Simulation summary

We ran r2SCAN on Nb2Pt2Ag3Pd5 in Cm and found that its isotropic aggregate V$_S$ is 2.369 km/s and its Debye temperature from elastic constants is 315.0 K.
When FeCu$_4$Se$_3$S in Cm is calculated with MACE-MPA-0 (machine-learned potential), the isotropic aggregate V$_S$ is 2.223 km/s and the Debye temperature from elastic constants is 276.3 K.
We ran SevenNet-0 (machine-learned potential) on Pd$_2$Co$_2$Ni$_2$SiGe$_2$ in Pm and found that its isotropic aggregate V$_S$ is 2.092 km/s and its Debye temperature from elastic constants is 300.6 K.
We ran MACE-MPA-0 (machine-learned potential) on FeCu$_4$Se$_2$S$_2$ in Fmm2 and found that its isotropic aggregate V$_S$ is 2.381 km/s and its Debye temperature from elastic constants is 299.8 K.
We ran MACE-MPA-0 (machine-learned potential) on BaPbIn$_4$O$_8$ in P2/m and found that its isotropic aggregate V$_S$ is 2.120 km/s and its Debye temperature from elastic constants is 276.3 K.
When Cu$_8$TiPt$_2$ in Cm is calculated with PET-OMat-S (machine-learned potential), the isotropic aggregate V$_S$ is 2.151 km/s and the Debye temperature from elastic constants is 306.4 K.
When Y$_2$Ag$_2$Mg$_3$ in C2/m is calculated with PBEsol, the isotropic aggregate V$_S$ is 2.319 km/s and the Debye temperature from elastic constants is 272.6 K.
When ordered PtI$_{1.5}$BrCl$_{0.5}$ in P1 is calculated with PET-OMat-S+D3(BJ) (machine-learned potential), the isotropic aggregate V$_S$ is 1.235 km/s and the Debye temperature from elastic constants is 132.6 K.
When Pd$_3$CuAu$_4$ in Cmmm is calculated with EAM (force field), the isotropic aggregate V$_S$ is 1.578 km/s and the Debye temperature from elastic constants is 213.1 K.
When AgCuIn$_2$Te$_2$S$_2$ in Fmm2 is calculated with PET-MAD-S 1.6 (machine-learned potential), the isotropic aggregate V$_S$ is 1.728 km/s and the Debye temperature from elastic constants is 192.6 K.
We ran SevenNet-0 (machine-learned potential) on Ba3In2As2P2 in Cm and found that its isotropic aggregate V$_S$ is 1.451 km/s and its Debye temperature from elastic constants is 153.5 K.
When TaPt$_2$ in Immm is calculated with PBEsol, the isotropic aggregate V$_S$ is 2.454 km/s and the Debye temperature from elastic constants is 327.4 K.
When ordered Fe$_3$Ni$_4$Al$_{0.5}$Ga$_{0.5}$ in Cmmm is calculated with MACE-MPA-0 (machine-learned potential), the isotropic aggregate V$_S$ is 3.173 km/s and the Debye temperature from elastic constants is 465.0 K.
We ran MACE-MPA-0 (machine-learned potential) on Fe2S3N in Pm and found that its isotropic aggregate V$_S$ is 4.329 km/s and its Debye temperature from elastic constants is 624.7 K.
We ran PBEsol on ZnTa$_2$O$_6$ (zinc tantalate) in Imm2 and found that its isotropic aggregate V$_S$ is 3.163 km/s and its Debye temperature from elastic constants is 459.8 K.
When Zr$_2$VCo$_2$Cu in C2/m is calculated with PET-OMat-S (machine-learned potential), the isotropic aggregate V$_S$ is 2.887 km/s and the Debye temperature from elastic constants is 392.2 K.
We ran r2SCAN on Sr$_5$N$_2$SeS in Cm and found that its isotropic aggregate V$_S$ is 2.437 km/s and its Debye temperature from elastic constants is 273.3 K.
When Y$_3$AuZn$_2$Al$_2$Ga in Amm2 is calculated with MACE-MPA-0 (machine-learned potential), the isotropic aggregate V$_S$ is 2.636 km/s and the Debye temperature from elastic constants is 318.1 K.
When LaCe3In2Ge4 in Amm2 is calculated with MACE-MPA-0 (machine-learned potential), the isotropic aggregate V$_S$ is 2.061 km/s and the Debye temperature from elastic constants is 233.7 K.
When Cr3GaC in Cmcm is calculated with PBEsol, the isotropic aggregate V$_S$ is 3.809 km/s and the Debye temperature from elastic constants is 569.9 K.
When ordered CuAl$_{0.25}$Ga$_{0.75}$Te$_2$ in C2 is calculated with SevenNet-0 (machine-learned potential), the isotropic aggregate V$_S$ is 1.689 km/s and the Debye temperature from elastic constants is 186.1 K.
We ran LDA on MgScGaSe4 in P222 and found that its isotropic aggregate V$_S$ is 1.561 km/s and its Debye temperature from elastic constants is 177.4 K.
We ran PET-OMAD-S (machine-learned potential) on CuAg$_3$Ga$_2$Al$_2$Te$_8$ in C2 and found that its isotropic aggregate V$_S$ is 1.783 km/s and its Debye temperature from elastic constants is 193.3 K.
We ran MACE-MPA-0 (machine-learned potential) on PdPt$_3$Si$_8$ in C2/m and found that its isotropic aggregate V$_S$ is 2.767 km/s and its Debye temperature from elastic constants is 364.9 K.
We ran MACE-MPA-0 (machine-learned potential) on Ti$_5$CrSi$_2$ in P$\bar{4}$m2 and found that its isotropic aggregate V$_S$ is 4.137 km/s and its Debye temperature from elastic constants is 563.8 K.
We ran EAM (force field) on TiCo$_7$Ni in Imm2 and found that its isotropic aggregate V$_S$ is 2.691 km/s and its Debye temperature from elastic constants is 395.5 K.
We ran PET-OMat-S (machine-learned potential) on Eu$_2$ZnIn$_3$ in Cm and found that its isotropic aggregate V$_S$ is 1.858 km/s and its Debye temperature from elastic constants is 204.1 K.
We ran PET-OMat-S (machine-learned potential) on FeCoPt$_3$Ni$_4$ in Cm and found that its isotropic aggregate V$_S$ is 2.542 km/s and its Debye temperature from elastic constants is 358.9 K.
When PtCoGe in P3m1 is calculated with PBEsol, the isotropic aggregate V$_S$ is 1.734 km/s and the Debye temperature from elastic constants is 245.3 K.
When Ca2LaYGa4SiGe3 in Cm is calculated with MACE-MPA-0 (machine-learned potential), the isotropic aggregate V$_S$ is 2.745 km/s and the Debye temperature from elastic constants is 319.9 K.
We ran SevenNet-0 (machine-learned potential) on Sc3TiCo16Au4 in P-43m and found that its isotropic aggregate V$_S$ is 2.063 km/s and its Debye temperature from elastic constants is 292.2 K.
When ordered Sr$_{0.5}$Ca$_{1.5}$GeS$_4$ in C2 is calculated with PET-OMat-S (machine-learned potential), the isotropic aggregate V$_S$ is 2.710 km/s and the Debye temperature from elastic constants is 303.5 K.